Formula, Space group, experimental value, Theory, Result
hexagonal NiAg2Sn3 intermetallic, "P6_3/mmc, No. 194", -, r²SCAN+rVV10, mean atomic volume 20.5 Å³ per atom
orthorhombic In(SeO4)(OH), "P2_12_12_1, No. 19", -, HSE06+D3, magnetization M 0.00 μ_B/atom
Ta2O5, I41/amd, Ta2O5 (phase not stated): band gap 3.9 eV, r2SCAN, calculated electronic band gap 2.81 eV
cubic nickel vanadium oxide (NiV3O6), "Ia-3, No. 206", -, r2SCAN, highest magnetic moment on any atom 1.59 Bohr magnetons; magnetization 0.35 T; magnitude of the spin polarisation P at the Fermi energy 100 %; energy by which FM order is favored over the best competing order -31 meV per magnetic atom